Simulation summary

Calculations on SnGe3C8 (P3m1, #156) with DFT-LDA yield a density of states within about 0.4 eV of the Fermi level of 0.082 states/eV per atom.

With MS-PBEl, we obtain for Nb2SeS (Pmm2, #25) a density of states within about 0.4 eV of the Fermi level of 0.589 states/eV per atom and an energy of mixing from NbS and NbSe in the P-6m2 structure of -10.43 meV/atom.